monoclinic Sr2CdWO6 (No. 14), mobile electrons by HSE06 + spin-orbit coupling → Seebeck coefficient at 600 K and a carrier concentration of 1e+18 cm⁻³ -753 uV/K, Seebeck coefficient at 600 K and a carrier concentration of 1e+19 cm⁻³ -554 uV/K, Seebeck coefficient at 600 K and a carrier concentration of 1e+20 cm⁻³ -358 uV/K, Seebeck coefficient at 600 K and a carrier concentration of 1e+21 cm⁻³ -174 uV/K